* LiSnBr3 (R3c), (11-20) surface, 14.4 Å film: HISS theoretical band gap 3.71 eV
* Sc4AgCu2Ga intermetallic (R-3m), (10-10) surface plane, film thickness 5.4 Å: r2SCAN+D3(BJ) theoretical band gap 0.00 eV
* HfRhSi, (100) film, about 13 Å thick, with Nb for the outermost Hf: HISS theoretical band gap 0.00 eV
* Zr2Se (P63/mmc), (11-20) surface, 5.2 Å film: HISS theoretical band gap 0.00 eV
* dysprosium nickel phosphide (DyNi2P2) (I4/mmm): DFT-HSE06 theoretical band gap 0.00 eV
* cesium silver tin chloride (CsAgSnCl6) (P312), (11-20) surface plane, film thickness 13.6 Å: HSEsol theoretical band gap 3.00 eV
* SbSeO (C2), two-dimensional structure, 2 layers thick: rVV10 theoretical band gap 1.27 eV
* YHBrI (P63mc), two-dimensional structure, 2 layers thick: r2SCAN+D3(BJ) theoretical band gap 3.61 eV